Within PET-OMat-S (machine-learned potential), NiZn2Ga (space group P63/mmc) is found to have a shear modulus (Hill average) of 50.78 GPa, a Young's modulus (Hill average) of 131.1 GPa, an elastic constant C11 of 192.2 GPa, an elastic constant C12 of 89.87 GPa, an elastic constant C13 of 48.91 GPa and an elastic constant C33 of 183.6 GPa.

MoFe2Pt3 (space group P4/mmm, #123) was studied in MACE-MPA-0 (machine-learned potential), where its shear modulus (Hill average) equals 108.7 GPa, its Young's modulus (Hill average) equals 281.9 GPa, its elastic constant C11 equals 426.8 GPa, its elastic constant C12 equals 123.1 GPa, its elastic constant C13 equals 165.2 GPa and its elastic constant C33 equals 321.9 GPa.

Within MACE-MPA-0 (machine-learned potential), Mn2Co3Ge (space group P-3m1, #164) is found to have a shear modulus (Hill average) of 96.41 GPa, a Young's modulus (Hill average) of 247.1 GPa, an elastic constant C11 of 354.9 GPa, an elastic constant C12 of 126.4 GPa, an elastic constant C13 of 94.57 GPa and an elastic constant C33 of 356.1 GPa.

Within PET-MAD-S 1.6+D3(BJ) (machine-learned potential), C6H5IN2 (space group P-1) is found to have a shear modulus (Hill average) of 8.18 GPa, a Young's modulus (Hill average) of 19.83 GPa and a Poisson's ratio (Hill average) of 0.213.